crystal  symmetry  system  method  remark  result
Pd2MoGe3  Pmc21  Mo_Ge^0 (next to 2 Ge, 1 Mo and 5 Pd), 24-atom cell, μ_i = μ_i(pure element)  GGA-PBEsol  -  E_f 2.87 eV
Mo3V(1 1 0) surface  Fm-3m  film 4.4 angstroms in thickness  r2SCAN+SOC  -  theoretical VBM–CBM gap 0.00 eV
Ir5Fe(0 1 0) surface  Cm  film 4.1 angstroms in thickness  HSE  -  density of states within about 0.2 eV of the Fermi energy 0.527 states/eV per atom; spin polarization near the Fermi level 12.64 %; largest local magnetic moment (spin contribution) 3.660 μ_B
Sr2MgAu4Ge3  C222  -  MS-B86bl  -  density of states within about 0.4 eV of the Fermi energy 0.396 states/eV per atom
Pt3Cs2Te4  Fmmm  -  SOGGA  -  CBM effective mass 0.62 mₑ
VWS4  Pmma  -  BEEF-vdW  -  E_form -0.86 eV/atom
In4ZnPd  P4/mmm  -  optB88-vdW  -  density of states within about 0.4 eV of the Fermi energy 0.342 states/eV per atom
SrCaHgP2  Cmc21  neutral Hg-on-Ca antisite, 30-atom cell, from the pure elements  r²SCAN  -  E_f 3.44 eV
TaRuRhGe  -  (100) film, about 8 Å thick, with Ir for the outermost Rh  GGA-PBEsol  -  density of states within about 0.2 eV of the Fermi energy 0.614 states/eV per atom
Fe2Mo  P63/mmc  (10-10) surface, 4.0 Å film  r²SCAN  doubtful  electron work function 4.15 eV
Zn2CaSrSi2  P-3m1  V_Sr^0, calculated in a cell of 24 atoms  r2SCAN+SOC  -  density of states within about 0.4 eV of the Fermi energy 0.388 states/eV per atom
AgCsS3  C2/c  -  GGA-PBEsol  -  directionally averaged hole effective mass (harmonic mean) 1.304 mₑ; G_VRH 7.26 GPa; VRH-averaged elastic modulus E 19.03 GPa; VRH Poisson's ratio 0.310; aggregate compressional wave velocity V_P 2.515 km/s